Simulation summary

Formula & Symmetry & Method & Remark & Mixing energy relative to Ba$_2$HfPbO$_6$ and Sr$_2$HfPbO$_6$ in the P4/mmm structure [meV/atom] \\
\hline
BaSrHfPbO$_6$ & Pmmm, No. 47 & MACE-MPA-0 (machine-learned potential) & doubtful: the cell and its end members may not have kept one structure & 0.463 \\